We ran HSE06 with spin-orbit coupling on Ca3SnTe4 in I4/mmm, no. 139 and found that its calculated energy gap is 0.98 eV.
We ran r2SCAN on Li7Nb9O18 in Cm, no. 8 and found that its compression modulus is 116 GPa.
When ScInF4 in Cmcm, no. 63 is calculated with r2SCAN, the calculated energy gap is 3.61 eV.
When a (0001)-oriented surface of Hf2Zr5N8 in R-3m, no. 166 is calculated with r2SCAN, the workfunction is 5.28 eV.